- TaNbB4 (P6/mmm): DFT (PBEsol) calculated band gap 0.00 eV
- CuHg2GaSe4 (Aem2): SOGGA11-X calculated band gap 2.16 eV
- hexagonal zirconium digermanide (P6/mmm): hybrid DFT (HSE06) calculated band gap 0.00 eV [lab value: ZrGe2 (oC12 (ZrSi2), Cmcm): band gap 0 eV (a metal, no gap)]
- VPt2SSe5 (P3m1): BEEF-vdW (remark: doubtful: it relaxed to a cell whose proportions differ from the given one's by over 8%) calculated band gap 0.00 eV
- monoclinic Pd3TaTeSe7 (Pm), ε = +2.4% along [001], all other strain components zero: HSE06+D3(BJ) calculated band gap 0.00 eV
- monoclinic C24H16S2 (P21/c): HSE06+D3 calculated band gap 2.50 eV
- rhombohedral ZnCd3SeTe3 (R3m): hybrid DFT (HSE06) calculated band gap 0.99 eV
- trigonal Zr2Hf2PtSe10 (P3m1), uniaxial strain ∥ [11-20]: +0.75%: BEEF-vdW calculated band gap 0.19 eV
- Ag4Ga (I-42m): r²SCAN+D4 calculated band gap 0.00 eV
- RbCl2 (I4/mmm), +1.5% biaxial strain in the (110) plane: hybrid DFT (HSE06) calculated band gap 4.29 eV
- ZnTe (P6422), -3.6% biaxial strain in the (11-20) plane, other dimensions held: hybrid DFT (HSE06) calculated band gap 1.49 eV [lab value: unstrained ZnTe (cubic, F-43m): band gap 2.2 eV (298 K)]
- tetragonal Nb2WMo (P4/mmm): DFT (PBEsol) calculated band gap 0.00 eV
- monoclinic ZrCo3Ge2Si2 (Pm): hybrid DFT (HSE06) calculated band gap 0.00 eV
- tetragonal Cs2MgH4 (I4/mmm): hybrid DFT (HSE06) calculated band gap 3.96 eV
- In4P2AsSb (P3m1): B3PW91 (remark: doubtful: the run may have ended in a false, metastable or unconverged electronic or spin state) calculated band gap 0.61 eV
- P (R-3m): DD-r²SCANH calculated band gap 4.56 eV [lab value: P (black phosphorus): band gap 0.3 eV (multilayer)]